First-principles data

Formula	System	Functional	Remark	T<sub>max</sub> of the ALD window (temperature scan from 50 to 400 °C) [°C]
thermal atomic layer deposition of iridium on the Ir(111) surface from Ir(EtCp)(cod) followed by O<sub>3</sub> and then H<sub>2</sub>	doses: 10 Pa for 2 s then 100 Pa for 10 s then 100 Pa for 10 s, with 5 s purges, cod: 1,5-cyclooctadiene	a mean-field microkinetic model on rev-vdW-DF2 (worse than guessing on published processes)	this model missed its lab check; the model has no sink for the precursor's carbon, so any that stays limits growth; no sign that the precursor is stable; rests on which adsorbates are assumed to crowd each other; the precursor may go on decomposing, so the real window may end far lower; the film may be impure; near this end, etching may be this functional's error	375
thermal ALD of rhodium films on Rh(111) from the β-diketonate precursor Rh(acac)(CO)<sub>2</sub> with H<sub>2</sub>O<sub>2</sub> as the second reactant	doses: 10 Pa for 2 s then 100 Pa for 10 s, with 5 s purges, acac: acetylacetonate	a mean-field microkinetic model on r²SCAN+rVV10//rev-vdW-DF2 (worse than guessing on published processes)	this model missed its lab check; the model has no sink for the precursor's carbon, so any that stays limits growth; no sign that the precursor is stable; saturation is unsure, as dense layers rebuild the surface; the slab's lower magnetic state isn't used	325
AB-type thermal ALD of Ru on Ru(0001) (A = RuCp2, B = O<sub>3</sub>)	doses: 10 Pa for 2 s then 100 Pa for 10 s, with 5 s purges	a mean-field microkinetic model on r²SCAN+rVV10//rev-vdW-DF2 (worse than guessing on published processes)	this model missed its lab check; the model has no sink for the precursor's carbon, so any that stays limits growth; no sign that the precursor is stable	400